Calculated properties

* CN2NbTa2 (P1), neutral carbon monovacancy (V_{C}), 36-atom cell, μi = μi(pure element): SevenNet-l3i5 (machine-learned potential) defect formation energy 1.29 eV